Calculated properties

crystal & symmetry & system & functional & remark & result & observed \\
\hline
PdPtAuCu2 & Cm & at 2.5 gigapascals & PBEsol & - & mean atomic volume 13.8 Å³ per atom & - \\
ScGa2 & Cmcm & - & PBEsol & - & near-Fermi-level density of states (DOS, window half-width ≈ 0.2 eV) 0.556 states/eV per atom & - \\
Zr2Sn & P6_3/mmc & - & HSE06 & without LO-TO splitting & top zone-centre optical mode 227 cm⁻¹ & - \\
YVO4 & I41/amd & -4.5% biaxial strain in the (001) plane, other dimensions held & CHGNet 0.3.0 (machine-learned potential) & - & energy relative to the unstrained structure 52.80 meV per atom; mean biaxial stress (tension positive) -16.00 GPa & - \\
MgMoF6 & R-3 & - & LDA & - & magnetic moment 0.25 Bohr magnetons per atom & - \\
Ga4AlP4As & Imm2 & - & PBEsol & - & calculated min. direct gap 1.338 eV & - \\
Rb2NaAgTiSe4 & C222 & - & rMS-RPBEl & - & mean atomic volume 34.4 Å³ per atom & - \\
Ca2LaTaO6 & C2/m & - & vdW-DF2 & - & electron effective mass m* 0.89 m0 & - \\
Fe3MgSn2 & P6/mmm & - & optPBE-vdW & - & formation energy 0.09 eV per atom & - \\
Au2CaSnS3Te & Cm & - & PBEsol & - & B_0 44 GPa & - \\
RbNiBiF6 & P3 & - & LDA & - & maximum local spin moment 1.658 μB & - \\
MgCd7SSe7 & P3m1 & - & PET-MAD-S 1.6 (machine-learned potential) & - & formation energy -0.86 eV per atom & - \\
chalcopyrite ZnGeAs2 & - & - & evGW0@r2SCAN & - & calculated min. direct gap 1.218 eV & band gap 1.15 eV \\
Mg4SnS4Te & R3m & - & r2SCAN & - & formation energy -1.26 eV per atom & - \\
VMn2Cd & Cmmm & - & SevenNet-0 (machine-learned potential) & doubtful: it relaxed to a cell whose proportions differ from the given one's by over 8% & maximum phonon frequency at Γ (simulation cell) 232.7 cm⁻¹ & - \\
CaCu3B & P-6m2 & - & PBEsol & - & mean atomic volume 13.9 Å³ per atom & - \\
Hf2AuAg3 & P4mm & - & r2SCAN+rVV10 & - & mean atomic volume 18.1 Å³ per atom & - \\
V5RuGa2 & P-4m2 & - & LDA & - & near-Fermi-level density of states (DOS, window half-width ≈ 0.2 eV) 1.117 states/eV per atom & - \\
NaTaAs2 & I-42d & - & PET-MAD-S 1.6 (machine-learned potential) & - & stiffness matrix element C11 46.82 GPa; stiffness matrix element C12 23.66 GPa; stiffness matrix element C13 25.01 GPa; stiffness matrix element C33 26.40 GPa; stiffness matrix element C44 8.46 GPa & - \\
AlInSbBi & Pmm2 & -1.6% biaxial strain in the (010) plane & PBE0 & doubtful: the run may have ended in a false, metastable or unconverged electronic or spin state & calculated band-gap energy 0.34 eV & - \\
MgCd2HgS4 & I-42m & - & HLE17 & - & hole conductivity effective mass (directional harmonic mean) 0.552 m0 & - \\
In2Ga3As2Sb3 & R3m & - & r2SCAN0 & - & mean atomic volume 28.2 Å³ per atom & - \\
CdPbTeO6 & P312 & - & PBEsol & doubtful & static dielectric constant κ 14.1 & - \\
ZrPtNiCu & Pmmm & - & SevenNet-0 (machine-learned potential) & without LO-TO splitting & top zone-centre optical mode 188 cm⁻¹ & - \\